DFT-r2SCAN gives interstitial H near the interface of amorphous HfO2 on amorphous In3GaZn2O8 (3.6 Å into the amorphous In3GaZn2O8 from interface 2, bonded to 1 O at charge +1, bonded to 1 In at charge -1) (remark: one site in one model; one charge is only metastable; the same calculation in HSE06 missed its lab check) a +1/-1 trap level above the valence band edge of amorphous In<sub>3</sub>GaZn<sub>2</sub>O<sub>8</sub> of 2.43 eV.
DFT-r2SCAN gives O vacancy in the vicinity of the a-In<sub>3</sub>GaZn<sub>2</sub>O<sub>8</sub>/a-Al<sub>2</sub>O<sub>3</sub> interface (0.4 Å into the a-Al<sub>2</sub>O<sub>3</sub> from interface 1) (remark: one site in one model; one charge is only metastable; a lower structure may be missing; the same calculation in HSE06 missed its lab check) a +2/0 trap level above the valence band edge of amorphous In<sub>3</sub>GaZn<sub>2</sub>O<sub>8</sub> of 3.06 eV.